First-principles data

r2SCAN gives ReCN (space group P-3m1) a bulk modulus B_0 of 385 GPa.

r2SCAN+rVV10 gives NiBTe3 (space group P-3, trigonal) (no spin) a theoretical bandgap energy of 0.0 eV.

HSE06+D3 gives Bi2CuCoO6 (space group P1, triclinic) a theoretical bandgap energy of 2.1 eV.

r2SCAN+rVV10 predicts that Cu2FeGaTe4 (space group P-4m2, tetragonal) has a net spin moment of 0.0 μB per atom.